Calculated properties

compound & case & functional & remark & free-surface segregation energy from its most stable form, which pushes one Co off its site into an interstice, in bulk CoSi2 (negative if bound) (solute on the CoSi2 fracture surface) [eV] \\
\hline
interstitial F at the coincidence interface of Si-terminated CoSi2(111) with N-terminated wurtzite AlN(000-1) & one solute atom per 1.10 nm², matched at 9:13 surface cells, rotated by 13.9°, AlN strained by 0.7% and 0.7% & r2SCAN & not checked against measurements; an idealized interface, with no sites tried inside the AlN; a lower, rearranged form isn't counted; a lower, rearranged form on a fracture surface isn't counted; the conductor would break within itself first & -3.21 \\